intermetallic Ta6FeAlGa (P-6) by r2SCAN -> volume per atom 16.6 Å³ per atom